Simulation summary

| Crystal | Case | Method | Remark | Result |
|---|---|---|---|---|
| the reaction Si2H6* → 2 SiH3* on Mo(110) precovered with 1.7 (CH3)3CN per nm² | 1.75 nm² cell | harmonic transition-state theory on optB88-vdW//rev-vdW-DF2 | the same calculation in rev-vdW-DF2 missed its lab check on clean surfaces' barriers; an adsorbed state may be short-lived; only a state on top of the layer, and a chemisorbed one may have been missed; it may split as it lands; the path may rise further; only an estimate, as no saddle converged; further bonds break past the saddle | log10(k1/s⁻¹), forward step, T = 200 °C 5.9; log10(k1/s⁻¹), forward step, T = 300 °C 6.7; log10(k1/s⁻¹), forward step, T = 400 °C 7.3 |
| NiCl2* → NiCl* + Cl* on Al/Ni-terminated NiAl(110) with 3.2 preadsorbed CH3CH(CH2)CH3 per nm² | slab cell with a surface area of 0.94 nm² | harmonic transition-state theory on RPBE//rev-vdW-DF2 | it may split as it lands | log10(k1/s⁻¹), forward step, T = 200 °C 10.1; log10(k1/s⁻¹), forward step, T = 300 °C 10.6; log10(k1/s⁻¹), forward step, T = 400 °C 11.0 |
| the reaction Ru(C6H6)(tmm)* → Ru(C6H6)* + tmm* on Ru(0001) precovered with 7.5 CO per nm² | 1.59 nm² cell, tmm: trimethylenemethane | harmonic transition-state theory on RPBE//rev-vdW-DF2 | the path may rise further; only an estimate, as no saddle converged; may be too fast, as any rise to the separated fragments isn't counted; the reactant is unbound in this method, so this means little | log10(k1/s⁻¹), forward step, T = 200 °C -41.5; log10(k1/s⁻¹), forward step, T = 300 °C -32.2; log10(k1/s⁻¹), forward step, T = 400 °C -25.6 |
| reaction Al(N(CH3)2)(dmap)* → Al(dmap)* + N(CH3)2* on Al/Cu-terminated θ-CuAl2(101) | dmap: 1-dimethylamino-2-propoxide | harmonic transition-state theory on RPBE//rev-vdW-DF2 | - | log10(k1/s⁻¹), forward step, T = 200 °C 8.6; log10(k1/s⁻¹), forward step, T = 300 °C 9.6; log10(k1/s⁻¹), forward step, T = 400 °C 10.3; log10 of the reverse rate constant in s⁻¹ at 300 °C, per site at unit coverages 8.3 |
| the reaction Ir(Cp)* → Ir* + (Cp)* on Ir(111) precovered with 3.9 N per nm² | 1.03 nm² cell | harmonic transition-state theory on RPBE//rev-vdW-DF2 | DFT didn't follow the whole path | log10(k1/s⁻¹), forward step, T = 200 °C -12.8; log10(k1/s⁻¹), forward step, T = 300 °C -8.6; log10(k1/s⁻¹), forward step, T = 400 °C -5.6; log10 of the reverse rate constant in s⁻¹ at 300 °C, per site at unit coverages 8.5 |
| CHCHCHCHC(ads) → CHCHC(ads) + C2H2(ads) on HfSi(210) (Si termination, cell axes b < c < a) | - | harmonic transition-state theory on rev-vdW-DF2 | this method missed its lab check on barriers; a much lower path may exist | log10(k1/s⁻¹), forward step, T = 200 °C -3.6; log10(k1/s⁻¹), forward step, T = 300 °C -0.7; log10(k1/s⁻¹), forward step, T = 400 °C 1.3; log10 of the reverse rate constant in s⁻¹ at 300 °C, per site at unit coverages 1.6 |
| the reaction Ru(EtCp)2* → Ru(EtCp)* + (EtCp)* on Al/Ru-terminated RuAl(110) | - | harmonic transition-state theory on optB88-vdW//rev-vdW-DF2 | the same calculation in rev-vdW-DF2 missed its lab check on barriers; the saddle is mainly another motion than the bond's breaking | log10(k1/s⁻¹), forward step, T = 200 °C -6.4; log10(k1/s⁻¹), forward step, T = 300 °C -3.0; log10(k1/s⁻¹), forward step, T = 400 °C -0.5; log10 of the reverse rate constant in s⁻¹ at 300 °C, per site at unit coverages -17.9; base-10 logarithm of the reactive sticking coefficient at 300 °C -9.0 |
| the reaction RhCl2* → RhCl* + Cl* on Rh(211) precovered with 3.7 P per nm² | 1.07 nm² cell | harmonic transition-state theory on optB88-vdW//rev-vdW-DF2 | the same calculation in rev-vdW-DF2 missed its lab check on clean surfaces' barriers | log10(k1/s⁻¹), forward step, T = 200 °C 11.8; log10(k1/s⁻¹), forward step, T = 300 °C 11.9; log10(k1/s⁻¹), forward step, T = 400 °C 12.0; log10 of the reverse rate constant in s⁻¹ at 300 °C, per site at unit coverages 8.1 |
| reaction HfH(cyclo[CCHCHCHCH])(NH)* → Hf(cyclo[CCHCHCHCH])(NH)* + H* on Hf/N-terminated HfN(100) | - | harmonic transition-state theory on optB88-vdW//rev-vdW-DF2 | the same calculation in rev-vdW-DF2 missed its lab check on barriers | log10(k1/s⁻¹), forward step, T = 200 °C 0.3; log10(k1/s⁻¹), forward step, T = 300 °C 2.6; log10(k1/s⁻¹), forward step, T = 400 °C 4.3; log10 of the reverse rate constant in s⁻¹ at 300 °C, per site at unit coverages 9.4 |
| F–H bond cleavage in HF* on Si-terminated tetragonal MoSi2(112) precovered to 16.9 F per nm² | slab cell with a surface area of 1.24 nm² | harmonic transition-state theory on rev-vdW-DF2 | this method missed its lab check on clean surfaces' barriers; the surface itself rearranges; the layer has a lower arrangement that the search missed; the barrier may be too high, as the path starts above the reactants' lowest state; the layer rearranges into a higher form than its reference, and a lower one may exist; may include a further rebuilding of the surface | log10(k1/s⁻¹), forward step, T = 200 °C 0.6; log10(k1/s⁻¹), forward step, T = 300 °C 2.4; log10(k1/s⁻¹), forward step, T = 400 °C 3.7 |
| reaction Pt(CH3)3(Cp)* → Pt(cyclo[CCHCHCHCH])(CH3)3* + H* on Si-terminated PtSi(011) (axes b < a < c) precovered with 5.7 Cl per nm² | slab cell with a surface area of 1.58 nm² | harmonic transition-state theory on r2SCAN+rVV10//rev-vdW-DF2 | the same calculation in rev-vdW-DF2 missed its lab check on clean surfaces' barriers; the surface itself rearranges; the layer rearranges into a higher form than its reference, and a lower one may exist; may be too fast, as any rise to the separated fragments isn't counted | log10(k1/s⁻¹), forward step, T = 200 °C -1.0; log10(k1/s⁻¹), forward step, T = 300 °C 1.2; log10(k1/s⁻¹), forward step, T = 400 °C 2.8; base-10 logarithm of the reaction probability per incident gas molecule at 300 °C, if not blocked by the layer -12.7 |
| reaction NiCp(NO)* → Ni(NO)* + (Cp)* on Ni/Si-terminated NiSi(111) precovered with 4.3 I per nm² | slab cell with a surface area of 1.16 nm² | harmonic transition-state theory on r2SCAN+rVV10//rev-vdW-DF2 | the same calculation in rev-vdW-DF2 missed its lab check on clean surfaces' barriers; the layer rearranges into a higher form than its reference, and a lower one may exist; the saddle has no imaginary mode on a rigid slab; DFT didn't follow the whole path; the saddle is mainly another motion than the bond's breaking; may be too fast, as any rise to the separated fragments isn't counted; further bonds break past the saddle | log10(k1/s⁻¹), forward step, T = 200 °C -4.8; log10(k1/s⁻¹), forward step, T = 300 °C -1.8; log10(k1/s⁻¹), forward step, T = 400 °C 0.3 |
| the reaction Al(N(CH3)2)(EtCp)* → Al(N(CH3)2)* + (EtCp)* on Al-terminated Ni2Al3(10-11) | - | harmonic transition-state theory on optB88-vdW//rev-vdW-DF2 | the same calculation in rev-vdW-DF2 missed its lab check on barriers | log10(k1/s⁻¹), forward step, T = 200 °C 7.6; log10(k1/s⁻¹), forward step, T = 300 °C 8.5; log10(k1/s⁻¹), forward step, T = 400 °C 9.1; log10 of the reverse rate constant in s⁻¹ at 300 °C, per site at unit coverages 6.2 |
| H transfer from adsorbed CH3CH2CH2 to the Si/Ti-terminated C54-TiSi2(131) surface (unit cell with a < b < c) to give CH3CHCH2* and H* | - | harmonic transition-state theory on r2SCAN+rVV10//rev-vdW-DF2 | the same calculation in rev-vdW-DF2 missed its lab check on barriers | log10(k1/s⁻¹), forward step, T = 200 °C 7.1; log10(k1/s⁻¹), forward step, T = 300 °C 8.4; log10(k1/s⁻¹), forward step, T = 400 °C 9.2; log10 of the reverse rate constant in s⁻¹ at 300 °C, per site at unit coverages 9.6 |
| adsorbed TaI5 reacting with adsorbed H to give adsorbed TaI4 plus adsorbed HI on the Si-terminated (10-12) surface of TaSi2 precovered with 13.8 H per nm² | slab cell with a surface area of 1.53 nm² | harmonic transition-state theory on r2SCAN+rVV10//rev-vdW-DF2 | the same calculation in rev-vdW-DF2 missed its lab check on clean surfaces' barriers; the surface itself rearranges; the layer rearranges into a higher form than its reference, and a lower one may exist; only an estimate, as no saddle converged; may be too fast, as any rise to the separated fragments isn't counted | log₁₀(k1/s⁻¹), forward step, per site with θ = 1 for each adsorbed reactant, T = 200 °C -7.5; log₁₀(k1/s⁻¹), forward step, per site with θ = 1 for each adsorbed reactant, T = 300 °C -4.0; log₁₀(k1/s⁻¹), forward step, per site with θ = 1 for each adsorbed reactant, T = 400 °C -1.5 |
| the reaction Al(N(CH3)2)2(EtCp)* → Al(N(CH3)2)2* + (EtCp)* on Al/Ir-terminated IrAl(110) | - | harmonic transition-state theory on RPBE//rev-vdW-DF2 | an adsorbate's ring lies on the surface, and has nearly left its metal | log10(k1/s⁻¹), forward step, T = 200 °C 7.7; log10(k1/s⁻¹), forward step, T = 300 °C 8.8; log10(k1/s⁻¹), forward step, T = 400 °C 9.5 |
| reaction Al(N(CH3)2)(MeCp)* → Al(MeCp)* + N(CH3)2* on Al-terminated D023-ZrAl3(110) | - | harmonic transition-state theory on RPBE//rev-vdW-DF2 | - | log10(k1/s⁻¹), forward step, T = 200 °C 6.5; log10(k1/s⁻¹), forward step, T = 300 °C 7.7; log10(k1/s⁻¹), forward step, T = 400 °C 8.6; log10 of the reverse rate constant in s⁻¹ at 300 °C, per site at unit coverages 4.4 |
| reaction TiCpCl3* + SiCl3* → TiCpCl2* + SiCl4* on Si/Ti-terminated Ti5Si3(0001) | - | harmonic transition-state theory on RPBE//rev-vdW-DF2 | the program warned about an electronic state; close to its periodic image, so may depend on the cell's size; only an estimate, as no saddle converged | log₁₀(k1/s⁻¹), forward step, per site with θ = 1 for each adsorbed reactant, T = 200 °C -10.4; log₁₀(k1/s⁻¹), forward step, per site with θ = 1 for each adsorbed reactant, T = 300 °C -6.2; log₁₀(k1/s⁻¹), forward step, per site with θ = 1 for each adsorbed reactant, T = 400 °C -3.2 |
| Ta(CH3O)2(NH3)* dissociation to Ta(CH3O)2(NH2)* + H* over ε-TaN(10-11) with N termination | - | harmonic transition-state theory on r2SCAN+rVV10//rev-vdW-DF2 | the same calculation in rev-vdW-DF2 missed its lab check on barriers | log10(k1/s⁻¹), forward step, T = 200 °C 7.2; log10(k1/s⁻¹), forward step, T = 300 °C 8.1; log10(k1/s⁻¹), forward step, T = 400 °C 8.8; log10 of the reverse rate constant in s⁻¹ at 300 °C, per site at unit coverages -4.8 |
| dissociation of adsorbed SiBrN(CH3)2 into SiN(CH3)2* and Br* on Si-terminated Mo5Si3(110) | - | harmonic transition-state theory on rev-vdW-DF2 | this method missed its lab check on barriers | log10(k1/s⁻¹), forward step, T = 200 °C 8.9; log10(k1/s⁻¹), forward step, T = 300 °C 9.6; log10(k1/s⁻¹), forward step, T = 400 °C 10.1; log10 of the reverse rate constant in s⁻¹ at 300 °C, per site at unit coverages 3.8 |